crystal  symmetry  functional  result  lab value
Mo5Ru2  C2/m  r2SCAN meta-GGA  calculated density 10.65 g/cc; average nearest-neighbor distance 2.655 Å; unit-cell edge length a 12.34 Å; cell length b 2.750 Å; unit-cell parameter c 6.824 Å; lattice angle β of the conventional cell 113.4 °  -
Ni2Ge2TeSe  P21  r2SCAN meta-GGA  calculated density 7.435 g/cc; average nearest-neighbor distance 2.438 Å; unit-cell edge length a 5.937 Å; cell length b 5.946 Å; unit-cell parameter c 5.938 Å; lattice angle β of the conventional cell 90.65 °  -
KH3NBr  P21  DFT (PBEsol)  calculated density 1.861 g/cc; average nearest-neighbor distance 1.582 Å; unit-cell edge length a 4.856 Å; cell length b 7.152 Å; unit-cell parameter c 7.047 Å; lattice angle β of the conventional cell 97.48 °  -
GaAsO4  C2/m  r2SCAN meta-GGA  calculated density 5.269 g/cc; average nearest-neighbor distance 1.788 Å; unit-cell edge length a 11.51 Å; cell length b 3.665 Å; unit-cell parameter c 6.500 Å; lattice angle β of the conventional cell 106.4 °  GaAsO4 (hexagonal, P3121): density 4.2 g/cm³ (calculated from X-ray cell)
Zn9Ni2Au  P4/mmm  DFT (PBEsol)  calculated density 9.466 g/cc; average nearest-neighbor distance 2.588 Å; unit-cell edge length a 3.787 Å; unit-cell parameter c 11.04 Å; mean Zn-site bond distance (CN = 12) 2.654 Å  -
Hf4WS4Se6  P3m1  rev-vdW-DF2  calculated density 7.312 g/cc; average nearest-neighbor distance 2.588 Å; unit-cell edge length a 3.615 Å; unit-cell parameter c 30.09 Å; mean W-site bond distance (CN = 6) 2.597 Å  -
MnZr3O  Cmcm  r2SCAN meta-GGA  calculated density 7.088 g/cc; average nearest-neighbor distance 2.375 Å; unit-cell edge length a 3.295 Å; cell length b 11.24 Å; unit-cell parameter c 8.721 Å; mean Mn-site bond distance (CN = 11) 2.908 Å  -
AgSbTe2  Amm2  r2SCAN meta-GGA  calculated density 7.196 g/cc; average nearest-neighbor distance 2.936 Å; unit-cell edge length a 4.278 Å; cell length b 6.074 Å; unit-cell parameter c 8.610 Å; mean Ag-site bond distance (CN = 6) 2.966 Å  AgSbTe2 (Fm-3m): density 7.12 g/cm³ (X-ray density)